Computed values

HgTc2O8 [P-3] by r²SCAN -> r2SCAN-calculated ε_inf 3.50
MgIn2P12N22 [Pm] by HSE06 -> calculated band gap 2.31 eV
AgAuZn2 [I-4m2] by r²SCAN -> net magnetic moment μ 0.00 Bohr magnetons per atom
KTaTe3 [Pnma] by r²SCAN -> bulk elastic modulus 21 GPa